DFT results

Crystal, Functional, Result
P63/mmc MoS2(0001) on C2/m AlWO4(20-1), r2SCAN+rVV10, work of separation (WoS) 0.321 J/m^2; minimum atom–atom distance between film and substrate 2.96 Å; interfacial dipole energy -0.126 eV
Li(100)/Dy(10-10) stack, r2SCAN+rVV10, work of separation (WoS) 1.30 J/m^2; minimum atom–atom distance between film and substrate 3.10 Å; ΔΦ (Li relative to Dy) -0.423 eV
SnS(100)/CdTe(110) stack, r2SCAN+rVV10, work of separation (WoS) 0.247 J/m^2; minimum atom–atom distance between film and substrate 3.52 Å; interfacial dipole energy -0.129 eV
InF3(01-12)/Cu2O(111) stack, r2SCAN+rVV10, work of separation (WoS) 1.06 J/m^2; minimum atom–atom distance between film and substrate 1.83 Å; interfacial dipole energy -0.0236 eV
"Na(100)/Cu3Ge(021) stack, coincidence cell 3", r2SCAN+rVV10, work of separation (WoS) 1.25 J/m^2; minimum atom–atom distance between film and substrate 2.67 Å; ΔΦ (Na relative to Cu3Ge) -2.03 eV
Bi2Al4O9(100)/LiAlGe(110) stack, r2SCAN+rVV10, work of separation (WoS) 1.16 J/m^2; minimum atom–atom distance between film and substrate 1.76 Å; interfacial dipole energy -0.630 eV
"Pm-3m Ti3InN(100) on Fm-3m Cu(111), fit 2", r2SCAN+rVV10, work of separation (WoS) 2.82 J/m^2; minimum atom–atom distance between film and substrate 2.11 Å; ΔΦ (Ti3InN relative to Cu) -1.20 eV
"Lu(10-11)/NbSi2(10-10) stack, coincidence cell 4", r2SCAN+rVV10, work of separation (WoS) 3.57 J/m^2; minimum atom–atom distance between film and substrate 2.62 Å; ΔΦ (Lu relative to NbSi2) -0.957 eV